DFT results

SrCuFeCoF8 (space group Cmm2); r²SCAN (remark: doubtful: it includes the strain energy of another functional's geometry); excess enthalpy over a mechanical mixture of Cmmm SrCuCo$_2$F$_8$ and Cmmm SrCuFe$_2$F$_8$ -1.593 meV per atom